First-principles data

Q: What does PBEsol+D3 give for Ag3ICl2Br6 (space group #12) (remark: doubtful: it includes the strain energy of another functional's geometry)?
A: The mixing enthalpy with respect to C2/m AgIBr2 and C2/m AgClBr2 is 6.716 meV atom⁻¹.